Calculated properties

N substituting for O near the a-Al2O3/a-InGa3Zn2O8 interface, site with 1 Ga, 2 In and 1 Zn neighbors in amorphous InGa3Zn2O8, 6.3 Å away from interface 1 by r²SCAN (remark: one site in one model; the glass itself may hold the carrier; includes a wider rearrangement of the stack; not converged with the cell's size; an unsure charge correction; the same calculation in HSE06 missed its lab check) -> transition level above valence band of amorphous InGa3Zn2O8 (+5/+3) 1.31 eV, transition level above valence band of amorphous InGa3Zn2O8 (+3/-1) 1.44 eV
N substituting for O near the a-HfO2/a-InGa3Zn2O8 interface, 0.6 Å into the a-InGa3Zn2O8 from interface 1 by TASK (remark: one site in one model; a metastable level in HSE06; includes a wider rearrangement of the stack; the same calculation in HSE06 missed its lab check) -> transition level above valence band of amorphous InGa3Zn2O8 (+4/+3) 1.31 eV